Calculated properties

t-Hf₀.₅Zr₀.₅O₂ (101) slab in vacuum (P42/nmc, 6 cation layers), indexed on a 3.6 × 3.6 × 5.2 Å cell, Hf and Zr in alternate planes, bare, doped with 1 Ti for Hf per 45 Å² cell, dopants in the middle layers; LDA on r2SCAN+rVV10 geometries (remark: not checked against measurements); solution energy (taking up rutile TiO2 and giving off monoclinic HfO2) 0.170 eV per Ti; magnitude of the change on doping in the vacuum-level step 0.02 eV